Computed values

r²SCAN predicts that a tetragonal In5Ti2(110) slab (space group P4/mbm) (outermost layer TiIn2, subsurface 2 In) has a local magnetic moment of the topmost Ti atoms of 1.35 Bohr magnetons.

r²SCAN gives a dilute Co solute in Pt2Sn3 (space group P63/mmc) (remark: it replaces Pt; with a chemical potential of -1.17 eV for the replaced atom) a solution energy relative to the elemental solute of 0.39 eV.

r2SCAN with HSE06 band edges predicts that V_O in triclinic TaZnO3F (space group P-1) (site multiplicity 2, Wyckoff letter i, coordinates 0.24, 0.31, 0.5) (remark: further charges may be stable) has a transition level ε(+2/0) measured from the VBM of 4.11 eV, a transition level ε(+2/0) measured down from the CBM of 1.87 eV, a transition level ε(0/-1) measured from the VBM of 4.82 eV and a transition level ε(0/-1) measured down from the CBM of 1.16 eV.

r2SCAN+U predicts that sarcopside-type nickel orthophosphate (space group P21/c) has a magnetic moment per atom of 0.15 Bohr magnetons per atom.

r²SCAN predicts that a monoclinic CeCsF5(010) slab (space group P21/c) (outermost layer 2 Cs, subsurface 4 F) has a direction-averaged surface stress (tensile positive) of -0.4 N/m.

r2SCAN+rVV10 gives an orthorhombic GaSbS3(111) slab (space group Pnma) (outermost layer S (out of GaS), subsurface GaS, SbS, Ga (out of GaS) and S) a surface energy per unit area of 0.37 J/m².

HSE06 gives a hexagonal ReMg3H7(11-20) slab (space group P63/mmc) (outermost layer a half-occupied layer of H, subsurface Mg3ReH3, from the bulk band edges) an ionization energy of 5.54 eV.

r2SCAN with HSE06 band edges predicts that V_O in high-temperature barium metasilicate (Wyckoff site 4a, x = 0.24, y = 0.08, z = 0.9) (remark: further charges may be stable) has a transition level ε(+2/0) measured from the VBM of 3.60 eV, a transition level ε(+2/0) measured down from the CBM of 2.78 eV, a transition level ε(0/-1) measured from the VBM of 6.09 eV and a transition level ε(0/-1) measured down from the CBM of 0.29 eV.